crystal & system & theory & remark & result \\
\hline
amorphous In-Ga-Zn oxide (In:Ga:Zn = 5:1:3) & O atom (bonded to 2 In and 2 Zn; 3.86 Å from the defect) at interstitial H (charge -1; as H on metal; nearest metals Zn at 1.7 Å, Ga at 1.7 Å, Zn at 2.8 Å, Zn at 2.9 Å and Ga at 3.1 Å) & r²SCAN & such values missed their lab check; a learned potential made the glass; usually not the lowest form at this charge; includes a lasting rearrangement of the glass & electric quadrupole coupling constant C_Q of the O-17 nucleus 2.53 MHz; electric field gradient asymmetry parameter 0.39 \\
a-InGaZnO$_{4}$ cooled at a rate of 270 × 10¹² K/s & O atom (bonded to 1 In, 1 Ga and 1 Zn; 3.74 Å from the defect) at an O vacancy (charge +2; the missing O was bonded to 2 In and 1 Zn; nearest metals Zn at 2.0 Å, In at 2.0 Å, In at 2.6 Å, Ga at 3.1 Å and Ga at 3.2 Å) & LAK on r²SCAN geometries & such values missed their lab check; a learned potential made the glass & electric quadrupole coupling constant C_Q of the O-17 nucleus 4.31 MHz \\
a-Ga-Zn-O (cation ratio Ga:Zn = 5:1) & O atom (neighbours Ga at 1.82 Å (which has 5 O), Ga at 1.83 Å (5 O), Zn at 1.97 Å (4 O); 2.44 Å from the defect) at an O vacancy holding two H (charge 0; as two H on metals; the missing O was bonded to 2 Ga and 2 Zn; nearest metals Zn at 1.8 Å, Ga at 2.0 Å, Ga at 2.1 Å, Zn at 2.3 Å and Ga at 3.3 Å) & HSE06 on r²SCAN geometries & such values missed their lab check; a learned potential made the glass & electric quadrupole coupling constant C_Q of the O-17 nucleus 5.36 MHz; electric field gradient asymmetry parameter 0.39 \\
a-Ga-Zn-O (cation ratio Ga:Zn = 1:5) & O atom (bonded to 1 Ga and 3 Zn; 3.40 Å from the defect) at interstitial H (charge +1; as a hydroxyl; nearest metals Zn at 2.4 Å, Zn at 2.4 Å, Zn at 2.6 Å, Zn at 2.8 Å and Zn at 2.8 Å) & HSE06 on r²SCAN geometries & such values missed their lab check; a learned potential made the glass; includes a lasting rearrangement of the glass & electric quadrupole coupling constant C_Q of the O-17 nucleus 1.98 MHz \\
a-Ga-Zn-O (cation ratio Ga:Zn = 2:1) & O atom (bonded to 1 Ga and 2 Zn at 1.82 to 1.99 Å) (the lower in coupling of 2 such), melt-quench model no. 1, without defects & LAK on r²SCAN geometries & such values missed their lab check; a learned potential made the glass & electric quadrupole coupling constant C_Q of the O-17 nucleus -3.86 MHz \\
amorphous In-Ga-Zn oxide (In:Ga:Zn = 1:4:1) & O atom (neighbours Ga at 1.84 Å (which has 4 O), Ga at 1.90 Å (5 O), Ga at 1.91 Å (3 O); 2.96 Å from the defect) at an O vacancy (charge 0; the missing O was bonded to 1 In and 2 Ga; nearest metals Ga at 1.3 Å, Ga at 1.7 Å, In at 2.5 Å, Ga at 3.1 Å and Ga at 3.4 Å) & HSE06 on r²SCAN geometries & such values missed their lab check; a learned potential made the glass; the sign means little, as η is near 1 & electric quadrupole coupling constant C_Q of the O-17 nucleus 5.58 MHz; electric field gradient asymmetry parameter 0.85 \\
amorphous In-Ga-Zn oxide (In:Ga:Zn = 1:1:2) & O atom (neighbours Ga at 1.95 Å (which has 4 O), Zn at 2.05 Å (4 O), Ga at 2.14 Å (3 O), Ga at 2.19 Å (5 O); 2.92 Å from the defect) at an O vacancy (charge 0; the missing O was bonded to 2 Ga and 1 Zn; nearest metals Ga at 1.5 Å, Ga at 1.8 Å, Ga at 3.2 Å, Zn at 3.3 Å and Zn at 3.4 Å) & HSE06 on r²SCAN geometries & such values missed their lab check; a learned potential made the glass; includes a lasting rearrangement of the glass; the sign means little, as η is near 1 & electric quadrupole coupling constant C_Q of the O-17 nucleus -1.73 MHz; electric field gradient asymmetry parameter 0.89 \\
a-In-Ga-O (cation ratio In:Ga = 1:1) & O atom (of a hydroxyl; neighbours Ga at 2.06 Å (which has 5 O), In at 2.25 Å (5 O); H at 0.980 Å; 0.98 Å from the defect) at interstitial H (charge -1; as a hydroxyl; nearest metals Ga at 2.5 Å, In at 2.6 Å, Ga at 2.8 Å, In at 3.2 Å and In at 3.3 Å) & r²SCAN & such values missed their lab check; a learned potential made the glass; metals trap two of the electrons, and in HSE06 such forms are almost never as stable as charge +1 & electric quadrupole coupling constant C_Q of the O-17 nucleus -5.09 MHz; electric field gradient asymmetry parameter 0.64 \\
a-In-Zn-O (cation ratio In:Zn = 1:5) & O atom (bonded to 1 In and 3 Zn at 1.94 to 2.26 Å), melt-quench model no. 2, without defects & r²SCAN with semicore states & such values missed their lab check; a learned potential made the glass; the sign means little, as η is near 1 & electric quadrupole coupling constant C_Q of the O-17 nucleus -2.56 MHz \\
amorphous In2O3 & O atom (bonded to 4 In; 3.85 Å from the defect) at an O vacancy holding one H (charge +1; as H on metal; the missing O was bonded to 3 In; nearest metals In at 2.3 Å, In at 2.7 Å, In at 2.8 Å, In at 2.8 Å and In at 3.6 Å) & r²SCAN & such values missed their lab check; a learned potential made the glass & electric quadrupole coupling constant C_Q of the O-17 nucleus 1.64 MHz; electric field gradient asymmetry parameter 0.86 \\
amorphous In-Ga-Zn oxide (In:Ga:Zn = 10:1:1) & O atom (bonded to 3 In at 2.04 to 2.17 Å), defect-free, quenched sample 4 & r²SCAN with semicore states & such values missed their lab check; a learned potential made the glass & electric quadrupole coupling constant C_Q of the O-17 nucleus 5.00 MHz \\
a-In–Ga–Zn–O with cation ratio In:Ga:Zn = 2:1:1 & O atom (bonded to 2 In and 2 Zn at 1.97 to 2.32 Å), melt-quench model no. 3, without defects & LAK on r²SCAN geometries & such values missed their lab check; a learned potential made the glass & electric quadrupole coupling constant C_Q of the O-17 nucleus 1.17 MHz \\
a-In-Ga-O (cation ratio In:Ga = 1:2) & O atom (bonded to 3 Ga at 1.86 to 1.93 Å), melt-quench model no. 2, without defects & HSE06 on r²SCAN geometries & such values missed their lab check; a learned potential made the glass & electric quadrupole coupling constant C_Q of the O-17 nucleus 5.60 MHz \\
a-In-Zn-O (cation ratio In:Zn = 2:1) & O atom (bonded to 2 In and 2 Zn; 2.79 Å from the defect) at interstitial H (charge -1; as H on metal; nearest metals Zn at 1.6 Å, Zn at 1.7 Å, In at 3.0 Å, Zn at 3.3 Å and In at 3.4 Å) & HSE06 on r²SCAN geometries & such values missed their lab check; a learned potential made the glass; usually not the lowest form at this charge & electric quadrupole coupling constant C_Q of the O-17 nucleus 0.70 MHz \\
amorphous In-Ga-Zn oxide (In:Ga:Zn = 2:2:1) & O atom (bonded to 2 In, 1 Ga and 1 Zn; 2.98 Å from the defect) at interstitial H (charge -1; as a hydroxyl; nearest metals Ga at 2.3 Å, In at 2.6 Å, In at 2.7 Å, Ga at 2.7 Å and In at 2.9 Å) & r²SCAN & such values missed their lab check; a learned potential made the glass; the structure isn't a minimum in HSE06; metals trap two of the electrons, and in HSE06 such forms are almost never as stable as charge +1 & electric quadrupole coupling constant C_Q of the O-17 nucleus -2.00 MHz; electric field gradient asymmetry parameter 0.62 \\
a-In–Ga–Zn–O with cation ratio In:Ga:Zn = 1:2:1 & O atom (bonded to 1 In and 2 Ga; 3.56 Å from the defect) at an O vacancy (charge 0; the missing O was bonded to 1 In and 2 Ga; nearest metals In at 1.6 Å, Ga at 1.7 Å, Ga at 2.9 Å, In at 3.1 Å and Zn at 3.4 Å) & LAK on r²SCAN geometries & such values missed their lab check; a learned potential made the glass; includes a lasting rearrangement of the glass & electric quadrupole coupling constant C_Q of the O-17 nucleus 4.75 MHz \\
a-In–Ga–Zn–O with cation ratio In:Ga:Zn = 5:1:6 & O atom (bonded to 1 In and 3 Zn; 3.62 Å from the defect) at an O vacancy (charge 0; the missing O was bonded to 2 In and 1 Ga; nearest metals Ga at 1.5 Å, In at 1.8 Å, Zn at 3.2 Å, In at 3.3 Å and Zn at 3.4 Å) & LAK on r²SCAN geometries & such values missed their lab check; a learned potential made the glass; includes a lasting rearrangement of the glass & electric quadrupole coupling constant C_Q of the O-17 nucleus 1.92 MHz \\
a-In–Ga–Zn–O with cation ratio In:Ga:Zn = 2:1:3 & O atom (bonded to 1 In, 1 Ga and 1 Zn; 3.99 Å from the defect) at an O vacancy holding two H (charge 0; as two H on metals; the missing O was bonded to 1 In and 2 Zn; nearest metals Zn at 2.2 Å, In at 2.2 Å, Zn at 2.4 Å, In at 2.9 Å and Zn at 3.2 Å) & HSE06 on r²SCAN geometries & such values missed their lab check; a learned potential made the glass & electric quadrupole coupling constant C_Q of the O-17 nucleus -2.61 MHz \\
amorphous In-Ga-Zn oxide (In:Ga:Zn = 2:1:2) & O atom (neighbours Ga at 1.90 Å (which has 3 O), In at 2.21 Å (5 O), In at 2.35 Å (6 O), In at 2.41 Å (6 O); 2.64 Å from the defect) at interstitial H (charge -1; as H on metal; nearest metals Ga at 1.6 Å, Ga at 2.1 Å, Zn at 2.9 Å, Ga at 3.2 Å and Ga at 3.2 Å) & r²SCAN & such values missed their lab check; a learned potential made the glass; usually not the lowest form at this charge & electric quadrupole coupling constant C_Q of the O-17 nucleus -3.60 MHz; electric field gradient asymmetry parameter 0.15 \\
amorphous In-Ga oxide (In:Ga = 3:1) & O atom (bonded to 4 In; 3.37 Å from the defect) at interstitial H (charge +1; as a hydroxyl; nearest metals In at 2.6 Å, In at 2.7 Å, In at 2.8 Å, In at 2.9 Å and In at 3.0 Å) & LAK on r²SCAN geometries & such values missed their lab check; a learned potential made the glass; includes a lasting rearrangement of the glass & electric quadrupole coupling constant C_Q of the O-17 nucleus -1.90 MHz \\
a-In–Ga–Zn–O with cation ratio In:Ga:Zn = 4:2:3 & O atom (bonded to 1 In, 1 Ga and 1 Zn at 1.85 to 2.14 Å), melt-quench model no. 3, without defects & r²SCAN with semicore states & such values missed their lab check; a learned potential made the glass & electric quadrupole coupling constant C_Q of the O-17 nucleus 4.53 MHz \\
a-In-Zn-O (cation ratio In:Zn = 1:3) & O atom (bonded to 1 In and 3 Zn; 2.98 Å from the defect) at an O vacancy (charge 0; the missing O was bonded to 1 In and 3 Zn; nearest metals Zn at 1.7 Å, Zn at 1.9 Å, In at 2.2 Å, Zn at 2.4 Å and Zn at 3.1 Å) & HSE06 on r²SCAN geometries & such values missed their lab check; a learned potential made the glass; it may ionize in a larger cell; the sign means little, as η is near 1 & electric quadrupole coupling constant C_Q of the O-17 nucleus -1.66 MHz \\
amorphous In-Ga-Zn oxide (In:Ga:Zn = 1:1:4) & O atom (bonded to 1 In and 3 Zn; 2.65 Å from the defect) at interstitial H (charge -1; as a hydroxyl; nearest metals Ga at 2.5 Å, Zn at 2.6 Å, Zn at 2.6 Å, In at 2.6 Å and Zn at 2.7 Å) & r²SCAN & such values missed their lab check; a learned potential made the glass; it may ionize in a larger cell; metals trap two of the electrons, and in HSE06 such forms are almost never as stable as charge +1 & electric quadrupole coupling constant C_Q of the O-17 nucleus 1.96 MHz; electric field gradient asymmetry parameter 0.02 \\
a-In–Ga–Zn–O with cation ratio In:Ga:Zn = 3:1:2 & O atom (bonded to 1 In and 3 Zn; 3.24 Å from the defect) at interstitial H (charge +1; as a hydroxyl; nearest metals Zn at 2.5 Å, In at 2.7 Å, Ga at 2.8 Å, Ga at 3.0 Å and In at 3.1 Å) & LAK on r²SCAN geometries & such values missed their lab check; a learned potential made the glass; the structure isn't a minimum in HSE06 & electric quadrupole coupling constant C_Q of the O-17 nucleus 1.85 MHz \\